The (1 0 0) face of tetragonal Mo$_5$Si$_3$ [I4/mcm] (outer planes as cut: Mo2/Mo2Si2/Mo2/Si2 at depths of 0.0/0.7/1.5/2.4 Å, axes: 9.7 × 9.7 × 4.9 Å) was studied in RPBE//rev-vdW-DF2 (remark: not checked against measurements), where its workfunction equals 4.07 eV. Within ωB97M-V//ωB97X-D3(BJ), gaseous ZrF4(py) (name: tetrafluoro(pyridine)zirconium) (remark: not checked against measurements) is found to have a VIE of 10.57 eV, an adiabatic ionization energy (AIE) with the cation as a loose complex of fragments of 9.94 eV, an EA (vertical) of 0.33 eV, an EA_adiab of 0.99 eV and an anion vertical electron detachment energy (VEDE) of 1.62 eV.